Calculated properties

| Crystal | Case | Method | Remark | Result |
|---|---|---|---|---|
| reaction Al(N(CH3)2)3* → Al(N(CH3)2)2* + N(CH3)2* on Al-terminated RuAl(100) precovered with 1.9 chd per nm² | 1.61 nm² cell, chd: 1,3-cyclohexadiene | harmonic transition-state theory on r2SCAN+rVV10//rev-vdW-DF2 | the same calculation in rev-vdW-DF2 missed its lab check on clean surfaces' barriers; the layer rearranges into a higher form than its reference, and a lower one may exist; may be too fast, as any rise to the separated fragments isn't counted | log10(k1/s⁻¹), forward step, T = 200 °C 4.6; log10(k1/s⁻¹), forward step, T = 300 °C 6.1; log10(k1/s⁻¹), forward step, T = 400 °C 7.1; common logarithm of the reaction probability per surface collision from the gas phase at 300 °C, layer blocking not included -3.6 |
| cleavage of one H atom from adsorbed CH3CCHC to form CH2CCHC* and H* on the Sc/Si termination of ScSi(010) (axes chosen so that c < a < b) | - | harmonic transition-state theory on r2SCAN+rVV10//rev-vdW-DF2 | the same calculation in rev-vdW-DF2 missed its lab check on barriers | log10(k1/s⁻¹), forward step, T = 200 °C 0.6; log10(k1/s⁻¹), forward step, T = 300 °C 2.7; log10(k1/s⁻¹), forward step, T = 400 °C 4.2; log10 of the reverse rate constant in s⁻¹ at 300 °C, per site at unit coverages 6.2 |